Compound	Symmetry	System	Theory	Remark	Result
N_O in a-InGaZnO4 (cooling rate 3 K/ps)	-	oxygen site, original nearest neighbors: Ga 1.87 Å, Zn 2.06 Å, In 2.12 Å	HSE06 (relaxed in HSE06)	a learned potential made the glass; not checked against measurements, and a related check on crystals missed; one site in one model	(+1/0) CTL below the CBM 0.96 eV; (0/−1) CTL below the CBM 1.24 eV; (+1/−1) CTL above the VBM 1.47 eV; (+1/0) CTL above the VBM 1.61 eV; (0/−1) CTL above the VBM 1.33 eV
H-passivated GaN(0001) (2×2) surface with N adatoms	-	reaction CH3(g) + H* → CH4(g) (abstraction by a radical) at a surface N adatom, slab model with a 1.05 nm² lateral cell	transition-state theory on rev-vdW-DF2//r2SCAN+rVV10	r2SCAN+rVV10 missed its lab check on barriers; a higher saddle may lie on the way; the barrier may be largely the molecule's release from another site	log10 r (r in s⁻¹ per free site), from the gas phase at 1 Torr and 700 °C 3.0; log10 r (r in s⁻¹ per free site), from the gas phase at 1 Torr and 900 °C 3.2; log10 r (r in s⁻¹ per free site), from the gas phase at 1 Torr and 1100 °C 3.4
amorphous Al2O3 with 7.2 OH per nm²	-	C atom (bonded to 2 H, O and C) of intact adsorbed SiMe3(OEt), coverage 0.90 per nm²	HSE06 ΔSCF on r2SCAN+rVV10 geometries	not checked against measurements; one small patch, and a learned potential made the glass; the surface is metastable, as it has a lower form	core-level C 1s binding-energy shift (relative to C bonded to 2 H, O and C in gaseous SiMe3(OEt)) 0.34 eV
SiC (silicon carbide)	P6_3mc, #186	Cu_Si at the Si core of the basal-plane 30° Shockley partial dislocation, 4H polytype, Burgers vector 1/3⟨1-100⟩, line along ⟨11-20⟩, glide plane (0001), core structure: glide set, with its core atoms paired along the line, one defect per 12.3 Å of line	HSE06 on r2SCAN geometries	the same calculation in r2SCAN missed its lab check in Si	defect–dislocation binding energy at EF = EV + 0.72 eV, positive for attraction 2.74 eV; defect–dislocation binding energy at EF = EV + 2.96 eV, positive for attraction 0.98 eV
reaction 5 TaF5(g) + 37/4 SiCl4(g) + 37/2 H2(g) → Ta5Si3(s) + 25/4 SiF4(g) + 37 HCl(g)	-	-	rev-vdW-DF2	this method missed its lab check, putting depositions too far uphill	reaction energy (electronic) 18.23 eV; reaction free energy at 200 °C with each gas at 1 bar 11.02 eV; reaction free energy at 300 °C with each gas at 1 bar 9.47 eV; reaction free energy at 400 °C with each gas at 1 bar 7.95 eV
the gas-phase abstraction RuCl4 + SiH3 → RuCl3 + SiH3Cl	-	-	ωB97X-D3(BJ)	a ground state's spin is unsure	ΔS‡(298 K, 1 bar) relative to separated reactants on the doublet surface -101.5 J/(mol K); zero-point energy of the doublet transition state relative to the separated reactants 2.3 kJ/mol
Al:ZrO2 in the antipolar Pbca phase, 6.25 cation% Al, with compensating V_O on 1.56% of O sites	-	Zr30Al2O63 SQS supercell, one configuration, matched to the polar phase's (001) plane at +1% biaxial strain, own lowest-energy orientation	DFT (PBEsol)	not checked against measurements	energy difference from the polar Pca2_1 film, E − E_film(Pca2_1) 6.7 meV per formula unit
tetragonal (P42/nmc) HfO2 with Y on 6.25% of the cation sites and compensating vacancies on 1.56% of the O sites, with the dopants filling adjacent cation planes in turn, normal to the polar phase's c axis	-	stress-free, Hf30Y2O63 cell	DFT (PBEsol)	not checked against measurements	smallest pseudocubic lattice constant 5.069 Å; median of the three pseudocubic lattice parameters 5.074 Å; longest pseudocubic lattice parameter 5.149 Å
β-silicon nitride	-	pair made of an O-on-N substitution and a P-on-Si substitution, charge -1, spin 1/2, on the N site with 3 Si at a mean 1.73 Å, about C1 symmetry, nucleus: N with 2 Si at 1.64 to 1.65 Å, 2.45 Å from the atom with the most spin	HSE06 hybrid DFT	this charge is never the stable one	spin-up minus spin-down p occupation in the atom's PAW sphere 0.059 electrons
Nb4N3 (niobium nitride)	I4/mmm, #139	-	RPBE on r2SCAN geometries	-	enthalpy of formation -0.84 eV atom⁻¹
SiH3SiH2 on Si-terminated Mo5Si3(110)	-	-	rev-vdW-DF2	-	d_min(Si–Mo), adsorbate Si to surface Mo 2.49 Å; d_min(H–Mo), adsorbate H to surface Mo 1.86 Å; longest Si-H bond length in the adsorbate 1.63 Å; silicon–silicon bond length in the adsorbate 2.35 Å
MoOF/Mo(321)	-	-	detailed balance with unit sticking on r2SCAN+rVV10//rev-vdW-DF2	the same calculation in rev-vdW-DF2 missed its lab check on binding energies	log10 of the desorption rate constant in s⁻¹ at 200 °C -49.9; log10 of the desorption rate constant in s⁻¹ at 300 °C -38.0; log10 of the desorption rate constant in s⁻¹ at 400 °C -29.6
reaction RuCl2(CO)3* + AlCl2* → RuCl(CO)3* + AlCl3* on the Al-terminated RuAl(100) surface	-	-	harmonic transition-state theory on RPBE//rev-vdW-DF2	no saddle, as the path falls straight to the products	common logarithm of the rate constant of the forward reaction in s⁻¹ per site, at 200 °C and unit coverages 9.6; common logarithm of the rate constant of the forward reaction in s⁻¹ per site, at 300 °C and unit coverages 10.1; common logarithm of the rate constant of the forward reaction in s⁻¹ per site, at 400 °C and unit coverages 10.4; log10 kb (s⁻¹ per site, unit coverages) at 300 °C 3.7
wurtzite AlN	P63mc	Ga on Al's site, neutral, 1e20 defects/cm³	PBEsol (partly with r2SCAN force constants) + T-matrix and Boltzmann transport	the same calculation in r2SCAN missed its lab check	defect contribution to the mean phonon scattering rate at 2 THz 0.44 ns⁻¹; defect contribution to the mean phonon scattering rate at 3 THz 3.3 ns⁻¹; defect contribution to the mean phonon scattering rate at 4 THz 21 ns⁻¹; defect contribution to the mean phonon scattering rate at 6 THz 160 ns⁻¹; defect contribution to the mean phonon scattering rate at 8 THz 63 ns⁻¹; defect contribution to the mean phonon scattering rate at 12 THz 53 ns⁻¹
amorphous silicon oxycarbide with 9% C and no H (modelled as Si42C10O64)	-	reaction Si-O + HF → Si-F + H-O of one molecule with one Si-O bond, lowest found in a search over such bonds	rev-vdW-DF2 on r2SCAN+rVV10 geometries	barely checked against measurements; the glass is a bond-switching model; probably about 0.2 eV too low, to judge by coupled cluster on molecules	relative TS energy ΔETS (w.r.t. the gas-phase reactant and guest-free glass) 0.07 eV
amorphous SiO2 with 4.1 OH per 100 Å² of surface	-	reaction O-H* + Hf(MeCp)2Me2 → O-Hf(MeCp)2Me* + CH4 (Hf(MeCp)2Me2 = dimethylbis(methylcyclopentadienyl)hafnium) at a full inhibitor layer of bis(dimethylamino)dimethylsilane (bound by SiMe2(NMe2)2 + H* → SiC4H12N* + C2H7N; 2.1 per nm²), 10 Pa gas pressure, 1.45 nm² cell	transition-state theory on ωB97M-V//r2SCAN+rVV10	not checked against measurements; one patch of a glass that a learned potential made; the slab has a lower form; with estimated vibrations	common logarithm of the net per-site reaction rate in s⁻¹ at 150 °C, competition from other reactions ignored -9.8; common logarithm of the net per-site reaction rate in s⁻¹ at 250 °C, competition from other reactions ignored -8.5; common logarithm of the net per-site reaction rate in s⁻¹ at 350 °C, competition from other reactions ignored -7.6
first activated complex formed when an aqueous HF2⁻ ion breaks the silicon–oxygen bond of the SiO2 model compound Si(OH)3-OSiH3	-	4 further explicit waters, etchant at 1 mol/L, associative path; at this point: Si-F forms and H transfer	ωB97M-V/SMD//B3LYP-D4	-	WBI of the Si–O bond to the leaving group 0.63; q_IAO(central Si) 1.90 e; partial charge on the leaving oxygen from intrinsic atomic orbital analysis -1.04 e; Si-F WBO (bond being formed) 0.23
heavily Te-doped 4H-SiC (P6_3mc) with 6.25% substitution on the Si sublattice (3.0×10²¹ cm⁻³)	-	dopants: neutral and periodic, site: quasi-cubic, neighbors: 4 C, lattice: undoped r2SCAN, site symmetry: m, SOC: off	HSE06 on r2SCAN geometries	not checked against measurements; its carriers are neither clearly free nor bound	calculated minority-spin in-gap impurity band centroid above the valence band edge 2.37 eV; calculated lower edge of the minority-spin impurity band in the gap relative to the VBM 1.37 eV; calculated height of the minority-spin in-gap dopant band top above the VB edge 2.89 eV; minority-spin in-gap impurity band filling 88 %; dopant (Te) contribution to the spin-minority defect band in the gap 35 %; contribution of the atoms neighboring Te to the minority-spin in-gap impurity band 34 %
one Cl atom replacing one O atom in amorphous In-Ga-Zn oxide (In:Ga:Zn atomic ratio 1:3:6)	-	for EF at the conduction band minimum and ½Cl2 and ½O2 reservoirs, at the oxygen site formerly bound to gallium at 1.82 and 1.83 Å and zinc at 1.98 Å	HSE06 (relaxed in HSE06)	a learned potential made the glass; not checked against measurements; one site in one model	energy of formation for charge state +1 3.10 eV
the reaction AlH(CH3)2* + TaI5* → AlH(CH3)2I* + TaI4* on Al-terminated Al3Ta(110)	-	-	harmonic transition-state theory on rev-vdW-DF2	this method missed its lab check on barriers; only an estimate, as no saddle converged	common logarithm of the rate constant of the forward reaction in s⁻¹ per site, at 200 °C and unit coverages 6.0; common logarithm of the rate constant of the forward reaction in s⁻¹ per site, at 300 °C and unit coverages 7.1; common logarithm of the rate constant of the forward reaction in s⁻¹ per site, at 400 °C and unit coverages 7.8; log10 kb (s⁻¹ per site, unit coverages) at 300 °C -2.8
the reaction CH3CH(CH3)OH* → CH3CH(CH2)OH* + H* on Ru(0001) precovered with 1.9 (EtCp) per nm²	-	1.59 nm² cell	optB88-vdW//rev-vdW-DF2	the same calculation in rev-vdW-DF2 missed its lab check on clean surfaces' barriers; any barrier to entering the layer is left out	TS energy vs. gas-phase reactant 0.12 eV
pair of neutral Ti and Re atoms in vacuum	-	unrestricted formalism, lowest electronic state obtained	scalar-relativistic LDA	unlike r2SCAN's	number of excess majority-spin electrons at a distance of 0.35 Å 1
wurtzite GaN doped with 41.7% Sc on the cation sites	-	(0001) film, +2% epitaxial strain, one Ga28Sc20N48 SQS supercell	r2SCAN+rVV10	not checked against measurements	unit-cell parameter a 3.400 Å; cell parameter c 5.036 Å
complexation of aqueous As(OH)3 by C4H6O6 to form As(C4H4O6)(OH) plus 2 H2O	-	ligand, in any protonation state: L-tartrate	r2SCAN-D4/SMD//B3LYP-D4 with 12 explicit outer waters	not checked against measurements, and ωB97M-V/SMD's mean absolute error on binding constants is 1.8 log units; a structure keeps a stray imaginary mode	log K at 25 °C 0.4